Calculated properties

[HSE06 on r2SCAN geometries] low-density amorphous structure of InGaZnO4 at 4.75 grams per cubic centimetre, O atom (neighbours Ga at 1.84 Å (which has 4 O), Ga at 1.90 Å (4 O), In at 2.11 Å (4 O); 2.3 Å from the defect) at an O vacancy (charge +2; the missing O was bonded to 1 In and 2 Ga; nearest metals In at 2.5 Å, Ga at 2.6 Å, Ga at 2.8 Å, Zn at 3.3 Å and Zn at 3.3 Å) (remark: such values missed their lab check; a learned potential made the glass): ¹⁷O quadrupolar coupling constant C_Q = 6.46 MHz, asymmetry parameter η of the electric field gradient tensor = 0.20